Compound  Symmetry  Functional  Atomic volume [Å³ per atom]
Pb4Te3S  R-3m  r²SCAN+rVV10  32.0
Li$_{3}$LaTi$_{2}$Nb$_{2}$O$_{12}$  Pn$\bar{3}$, no. 201  HSE  10.7
BaCa$_{3}$Se$_{4}$  R$\bar{3}$m, no. 166  r²SCAN+rVV10  28.2
Sr$_{2}$GaSbO$_{6}$  R$\bar{3}$, no. 148  HSE  12.2
Co2VSb  Fm-3m  r²SCAN  13.4
Ga$_{4}$Al$_{2}$O$_{9}$  P$\bar{3}$c1, no. 165  HSE  9.2
Pt$_{2}$TiO$_{4}$  I4$_{1}$/amd, no. 141  r²SCAN+U  14.5
In(SeO$_{3}$)Cl  Pnma, no. 62  r²SCAN+rVV10  16.5